We ran r2SCAN+D3(BJ) on rhombohedral H1 I2 La1 (R3m, #160) and found that its V/N is 30.1 Å^3/atom. We ran MACE-MPA-0 (machine-learned potential) on rhombohedral Ru-Ir-Co compound Ru3Ir2Co2 (R-3m, #166) and found that its V/N is 13.4 Å^3/atom. When orthorhombic titanium cobalt nickel silicide Ti3Co2NiSi3 (Amm2, #38) is calculated with MACE-MPA-0 (machine-learned potential), the V/N is 13.0 Å^3/atom. We ran PBEsol on monoclinic Cl1 Fe1 O2 (C2/m, #12) (remark: doubtful) and found that its V/N is 12.2 Å^3/atom. We ran PBEsol on arsenopyrite-type IrN2 (-1% uniaxial strain along [010]) and found that its V/N is 9.0 Å^3/atom. When Ti4CoHg3 (P4/mmm) is calculated with r2SCAN+rVV10, the V/N is 17.1 Å^3/atom. We ran PET-OMat-S (machine-learned potential) on hexagonal Ge1 Ni3 Si1 Ti1 (P-6m2, #187) and found that its V/N is 12.7 Å^3/atom. When monoclinic Fe-Pt-Ni compound FePt3Ni8 (P2/m, #10) (-3% biaxial strain in the (100) plane) is calculated with EAM (force field), the V/N is 11.2 Å^3/atom.